Simulation summary

hexagonal MnPtAl (space group P63/mmc, #194) by PBE => ΔEf -0.62 eV per atom
monoclinic Sc(OH)2Br (space group C2/m, #12) by r2SCAN => ΔEf -2.05 eV per atom
rhombohedral Cu4TiTe4 (space group R3m, #160) by r2SCAN => ΔEf -0.35 eV per atom
cubic GdAu2In (space group Fm-3m, #225) by PBE => ΔEf -0.70 eV per atom
orthorhombic MoMnSi (space group Amm2, #38) by r2SCAN => ΔEf -0.23 eV per atom
CsCl-type CsBr by HSEsol => ΔEf -1.93 eV per atom [measured: formation enthalpy = -395 kJ/mol (298 K)]
tetragonal CaCoGa5 (space group P4/mmm, #123) by r2SCAN => ΔEf -0.30 eV per atom
hexagonal RbLiCrO4 (space group P63, #173) by r2SCAN => ΔEf -2.16 eV per atom